| crystal | symmetry | method | formation energy [eV/atom] |
|---|---|---|---|
| Ga$_2$AlNP$_2$ | P3m1 | GGA-PBEsol | -0.3 |